## hydroxylated (0001) surface of wurtzite ZnO with 5.6 bridging OH groups per nm², surface Zn atom (bonded to 3 O, and to S of the adsorbate; 1.3 Å below the adsorbate-free surface's top heavy atom) beside intact adsorbed EtSH, coverage 0.92 per nm²
HSE06 ΔSCF on r²SCAN+rVV10 geometries results
remark: its lab check passed, but had no case like this; the slab has an unscreened polarization field; the slab's own field lowers the top's lines by roughly 0.2 eV against the substrate's; its calibration, in a metal, may not carry over; at best metastable, as a reacted form is lower; a bond of the surface opens
core-level Zn 2p3/2 binding energy (from the vacuum level of the adsorbate-free surface, calibrated to one measured line): 1024.52 eV

## amorphous InGaZnO4 with 6.9 OH per nm², surface Zn atom (bonded to 4 O; 2.6 Å below the adsorbate-free surface's top heavy atom) beside the adsorbed product of the step O-Si(OEt)3* + H2O → O-Si(OH)(OEt)2* + EtOH (earlier: Si(OEt)4 binds at O-H and loses OEt as EtOH), coverage 0.86 per nm²
r²SCAN ΔSCF on r²SCAN+rVV10 geometries results
remark: its lab check passed, but had no case like this; one small patch, and a learned potential made the glass; the surface is metastable, as it has a lower form; its calibration, in a metal, may not carry over; the product may have lower forms
core-level Zn 2p3/2 binding energy (from the vacuum level of the adsorbate-free surface, calibrated to one measured line): 1025.94 eV